Calculated properties

| Formula | Symmetry | Functional | Result | expt. |
|---|---|---|---|---|
| orthorhombic Rh1 W1 | Pmma | DFT (r2SCAN) | ρ_calc 16.29 g/cc; decomposition energy ΔE_d (compound minus competing phases) 55 meV atom⁻¹; crystal binding energy relative to isolated atoms 6.85 eV atom⁻¹; total density of states (TDOS) at E_F 0.69 per eV per atom | - |
| C14 ZrAl₂ | P6₃/mmc | revTPSS | ρ_calc 4.61 g/cc; total density of states (TDOS) at E_F 0.35 per eV per atom | density = 4.56 g/cm³ (C14, MgZn2 type Laves phase, calculated from X-ray cell) |